First-principles data

| crystal | system | theory | remark | quadrupole coupling C_Q of ⁶⁷Zn [MHz] |
|---|---|---|---|---|
| a-InGaZnO₄ (low density, 5.53 g/cc) | Zn atom (bonded to 5 O; 2.48 Å from the defect) at interstitial H (charge -1; as a hydroxyl; nearest metals Ga at 2.4 Å, Zn at 2.5 Å, In at 3.1 Å, Ga at 3.4 Å and Zn at 3.6 Å) | LAK on r2SCAN geometries | such values missed their lab check; a learned potential made the glass; metals trap two of the electrons, and in HSE06 such forms are almost never as stable as charge +1; includes a lasting rearrangement of the glass | -17.7 |
| amorphous In-Ga-Zn oxide (In:Ga:Zn = 1:3:6) | Zn atom (bonded to 4 O at 1.94 to 2.09 Å), defect-free, quenched sample 2 | r2SCAN with semicore states | such values missed their lab check; a learned potential made the glass | 40.0 |
| amorphous InZnO_x (In/Zn = 1/1) | Zn atom (bonded to 4 O; 2.61 Å from the defect) at interstitial H (charge +1; as a hydroxyl; nearest metals Zn at 2.4 Å, In at 2.5 Å, Zn at 2.6 Å, In at 2.6 Å and In at 2.7 Å) | HSE06 on r2SCAN geometries | such values missed their lab check; a learned potential made the glass | -10.2 |
| amorphous InZnO_x (In/Zn = 1/3) | Zn atom (bonded to 4 O; 2.53 Å from the defect) at interstitial H (charge +1; as a hydroxyl; nearest metals Zn at 2.5 Å, Zn at 2.5 Å, Zn at 2.6 Å, Zn at 2.6 Å and Zn at 2.6 Å) | HSE06 on r2SCAN geometries | such values missed their lab check; a learned potential made the glass; includes a lasting rearrangement of the glass | 9.3 |